Computed values

TiV13Co2 (Cm), far pair
functional: TM
electronic DOS in a window of about ±0.4 eV centered on the Fermi energy: 1.331 states/eV per atom

hexagonal YPd₆Sb₄ (P6̄m2), Bi on the Sb site (6-fold site), 1 in 12
functional: r²SCAN+SOC
electronic DOS in a window of about ±0.4 eV centered on the Fermi energy: 0.428 states/eV per atom

trigonal Hf₂CoCu₃Al₂ (P3m1), neutral vacancy on the Cu sublattice (next to 3 Al, 1 Co, 3 Cu and 4 Hf), 32-atom cell
functional: PBEsol
electronic DOS in a window of about ±0.4 eV centered on the Fermi energy: 0.563 states/eV per atom

monoclinic SrCu (C2/m)
functional: r²SCAN
electronic DOS in a window of about ±0.4 eV centered on the Fermi energy: 0.572 states/eV per atom